Q: What does OFR2 give for the Fe-Co-Ni compound FeCoNi$_2$ [P4/mmm]?
A: The formation enthalpy is -0.07 eV per atom.

Task: estimate the SCAN+rVV10 result for the magnesium indium tin arsenide MgIn$_2$SnAs$_4$ [I$\bar{4}$2m].
Answer: formation enthalpy -0.32 eV per atom

Q: What does HSE06 give for the gold indium palladium antimonide Au$_2$InPd$_2$Sb [P$\bar{4}$m2]?
A: The formation enthalpy is -0.25 eV per atom.

Q: What does HSE06 give for Zn$_6$S$_5$Se [P3m1] (remark: doubtful: it includes the strain energy of another functional's geometry)?
A: The formation enthalpy is -0.92 eV per atom.

Task: estimate the PBEsol result for the silver tin gallium fluoride AgSnGaF$_6$ [P312].
Answer: formation enthalpy -2.09 eV per atom

Q: What does TPSS give for the potassium bismuth niobium oxide KBiNb$_2$O$_6$ [P4mm] (remark: doubtful: it includes the strain energy of another functional's geometry)?
A: The formation enthalpy is -2.15 eV per atom.

Task: estimate the PET-OMAD-S (machine-learned potential) result for SrSn4Se5 [Immm].
Answer: formation enthalpy -0.76 eV per atom

Q: What does rVV10 give for Hf$_2$ZrTe$_5$Se [Cm]?
A: The formation enthalpy is -0.86 eV per atom.

Task: estimate the PBEsol result for In3Ga [Pm-3m].
Answer: formation enthalpy 0.05 eV per atom

Q: What does PBEsol give for the calcium lanthanum niobium oxide Ca$_2$LaNbO$_6$ [I4/m]?
A: The formation enthalpy is -2.99 eV per atom.

Task: estimate the r²SCAN result for ordered Na$_{0.5}$Li$_{0.5}$TaS$_2$ [P$\bar{3}$m1].
Answer: formation enthalpy -1.42 eV per atom

Task: estimate the PBEsol result for ordered In$_{0.4}$Ga$_{0.6}$As$_{0.8}$P$_{0.2}$ [Cm].
Answer: formation enthalpy -0.26 eV per atom

Task: estimate the r²SCAN result for the yttrium titanium oxide YTiO [P4/nmm].
Answer: formation enthalpy -2.06 eV per atom

Task: estimate the PBEsol result for AuAlSe2 [R-3m].
Answer: formation enthalpy -0.49 eV per atom

Task: estimate the vdW-DF-cx result for the Ti-Cu compound TiCu$_3$ [P4/mmm] (remark: doubtful: it includes the strain energy of another functional's geometry).
Answer: formation enthalpy 0.14 eV per atom

Q: What does PET-MAD-S 1.6 (machine-learned potential) give for NaAgCdSiS2Se2 [P1]?
A: The formation enthalpy is -0.74 eV per atom.

Q: What does LDA give for ordered TaW$_{0.5}$Mo$_{0.5}$C$_2$ [Pmm2] (remark: doubtful: it includes the strain energy of another functional's geometry)?
A: The formation enthalpy is -0.26 eV per atom.

Q: What does mBEEF give for WMn2Si [Fm-3m]?
A: The formation enthalpy is -0.16 eV per atom.

Q: What does PBEsol give for Sc2TeS [P63/mmc]?
A: The formation enthalpy is -1.68 eV per atom.

Task: estimate the LDA result for the Ta-Fe-Ir-Rh compound Ta$_2$Fe$_2$Ir$_3$Rh [Fmmm] (remark: doubtful: it includes the strain energy of another functional's geometry).
Answer: formation enthalpy -0.45 eV per atom

Task: estimate the optB88-vdW result for NaLiZnGeSe$_4$ [Pc] (remark: doubtful: it includes the strain energy of another functional's geometry).
Answer: formation enthalpy -0.74 eV per atom

Q: What does PBEsol+D3(BJ) give for ordered Sr$_{0.5}$Ca$_{0.5}$O [P4/nmm] ((4,4) superlattice) (remark: doubtful: it includes the strain energy of another functional's geometry)?
A: The formation enthalpy is -3.01 eV per atom.

Task: estimate the LDA result for the lanthanum rhodium selenide La$_2$RhSe [R$\bar{3}$m].
Answer: formation enthalpy -1.27 eV per atom

Q: What does r²SCAN give for the Mg-Au-In compound Mg$_4$AuIn [I422]?
A: The formation enthalpy is -0.23 eV per atom.